Computed values

Task: estimate the HSE06-D3(BJ)//r2SCAN+rVV10 result for the etch step (*Si)2(*SiCl)SiCl + HF(g) → (*Si)2(*SiCl)SiF + HCl(g) (HF replacing Cl) on chlorine-passivated Si(100)-2×1 surface with one chlorine atom on each dimer atom (A<sub>cell</sub> = 1.18 nm²) (remark: its k-points omit Γ, so the gap may be too wide).
Answer: lowest unoccupied level of the slab (after the step, with any gaseous product gone, relative to vacuum) -4.66 eV